| crystal | system | functional | remark | result |
|---|---|---|---|---|
| wz-AlN with a cation-site Y concentration of 8.33% | (0001) film at +1% biaxial strain, one quasi-random Al44Y4N48 cell, single domain | r²SCAN+rVV10 | not checked against measurements | piezoelectric coefficient e33 1.90 C m⁻²; piezoelectric coefficient e31 -0.60 C m⁻²; piezoelectric coefficient e15 -0.27 C m⁻²; piezoelectric modulus e31,f of a laterally clamped film -1.30 C m⁻² |
| wz-ZnO with a cation-site Mg concentration of 50% | (0001) film at 0% biaxial strain, one quasi-random Zn24Mg24O48 cell, single domain | DFT (PBEsol) | not checked against measurements | piezoelectric coefficient e33 1.48 C m⁻²; piezoelectric coefficient e31 -0.64 C m⁻²; piezoelectric coefficient e15 -0.45 C m⁻²; piezoelectric modulus e31,f of a laterally clamped film -1.49 C m⁻² |
| polar orthorhombic (Pca21) ZrO2 with Ge on 12.5% of the cation sites, with the dopants filling adjacent cation planes in turn, normal to the polar phase's a axis | stress-free, Zr28Ge4O64 cell, single domain, axis 1 the long one and 3 along the polarization as counted from fluorite | r²SCAN+rVV10 | not checked against measurements | piezoelectric coefficient e33 -1.53 C m⁻²; piezoelectric coefficient e31 -1.52 C m⁻²; piezoelectric coefficient e32 -1.78 C m⁻²; piezoelectric coefficient e15 -0.20 C m⁻²; piezoelectric coefficient e24 0.77 C m⁻² |
| Zn and Ti co-doped wurtzite GaN (8.33% and 8.33% of cation sites, respectively) | stress-free, one quasi-random Ga40Zn4Ti4N48 cell, single domain | DFT-LDA | not checked against measurements | piezoelectric coefficient e33 0.94 C m⁻²; piezoelectric coefficient e31 -0.46 C m⁻²; piezoelectric coefficient e15 -0.27 C m⁻²; piezoelectric modulus e31,f of a laterally clamped film -0.75 C m⁻² |